DFT results

crystal, system, functional, remark, result
Nb_4 cluster supported on a WSe₂ monolayer, most stable three-dimensional or standing geometry, r2SCAN+rVV10, -, shortest Nb-Nb distance within the cluster 2.43 Å; shortest distance to a surface Se atom 2.49 Å; net Bader charge on the cluster 1.58 e; net Hirshfeld spin moment on the cluster 0.3 μB; adhesion energy against the free cluster frozen in this shape (positive if bound) 3.40 eV
a 2-atom Nb cluster on monolayer MoS2, lowest heaped or upright form, r2SCAN+rVV10, "the heaped form may be barely stable, or a saddle", shortest Nb-Nb distance within the cluster 2.04 Å; shortest distance to a surface S atom 2.59 Å; net Bader charge on the cluster 0.67 e; net Hirshfeld spin moment on the cluster 2.2 μB; adhesion energy against the free cluster frozen in this shape (positive if bound) 1.59 eV